Simulation summary

Si–Si bond cleavage in the silicon cluster model Si(SiH3)(OH)2-SiH3 by HF with HCl in aqueous solution, 3 further explicit waters, etchant at 1 mol/L, its parts already together, associative path
functional: B3LYP-D4/C-PCM
remark: this method missed its lab check
ΔG(lower → upper point) at T = 25 °C using the barrier-determining pair from ωB97M-V: 98.9 kJ/mol

phosphorus replacing nickel at a Σ9 (221)/[1-10] symmetrical tilt grain boundary in NiAl with the CsCl structure, 4.06 solute atoms per nm²
functional: r2SCAN + Landauer transport
remark: this method missed its lab check on pure metals' clean boundaries; a lower structure may exist; may not be converged
segregation-induced change in GB specific resistance: 0.16 fΩ m²
ASR (area-specific resistance): 1.28 fΩ m²
mean electron reflection probability: 57.5 %
Landauer–Büttiker conductance per unit area: 0.4505 ×10¹⁵ S/m²